Computed values

At the BLYP level, KLaRu2Se6 in #123 shows a density of states N(E) averaged over approximately EF ± 0.2 eV of 1.108 states/eV per atom, a spin polarization near EF of -8.60 % and a largest local spin magnetic moment μ_spin of 0.660 μB.
At the r2SCAN level, beta-CoAl (with the lattice vectors of CoGa) shows a density of states N(E) averaged over approximately EF ± 0.2 eV of 0.384 states/eV per atom, an average vF of 3.455 10⁵ m/s, a spin polarization near EF of 59.35 % and a largest local spin magnetic moment μ_spin of 0.171 μB.
At the PBE level, a two-dimensional crystal of WZrTiS6 shows a density of states N(E) averaged over approximately EF ± 0.2 eV of 0.592 states/eV per atom.
At the PBEsol level, WMoN2 in #164 (+2% equibiaxial strain in (0001), other strain components zero) shows a density of states N(E) averaged over approximately EF ± 0.2 eV of 0.473 states/eV per atom and an average vF of 6.869 10⁵ m/s.
At the PBE level, GaAl in P-3m1 (+2.4% biaxial strain in the (0001) plane) shows a density of states N(E) averaged over approximately EF ± 0.2 eV of 0.391 states/eV per atom and a mean in-plane stress σ∥ (positive = tensile) of 2.286 GPa.
According to PBEsol, yuanjiangite (AuSn) has a density of states N(E) averaged over approximately EF ± 0.2 eV of 0.321 states/eV per atom and an average vF of 11.43 10⁵ m/s.
At the PBE level, ZrSi in Cmmm shows a density of states N(E) averaged over approximately EF ± 0.2 eV of 0.491 states/eV per atom.
At the r2SCAN level, Heusler LiNi2Sn (+2% equibiaxial strain in (110), other strain components zero) shows a density of states N(E) averaged over approximately EF ± 0.2 eV of 0.628 states/eV per atom, an average vF of 5.240 10⁵ m/s, a strain energy Es of 8.869 meV per atom and a mean in-plane stress σ∥ (positive = tensile) of 5.127 GPa.
According to r2SCAN, ScAlP2 in P4/mmm has a density of states N(E) averaged over approximately EF ± 0.2 eV of 0.142 states/eV per atom.
At the LDA level, HfTi2V2N5 in #166 (uniaxial strain ∥ [0001]: -0.8%) shows a density of states N(E) averaged over approximately EF ± 0.2 eV of 0.505 states/eV per atom.
According to r2SCAN+SOC, LiCo2GaO4 in #12 (pressure: 4 GPa) (remark: doubtful) has a density of states N(E) averaged over approximately EF ± 0.2 eV of 0.076 states/eV per atom.
According to PBEsol, Pt2AuAg in #10 ((001) in-plane biaxial strain of +0.75%) has a density of states N(E) averaged over approximately EF ± 0.2 eV of 0.516 states/eV per atom, a strain energy Es of 1.940 meV per atom and a mean in-plane stress σ∥ (positive = tensile) of 2.538 GPa.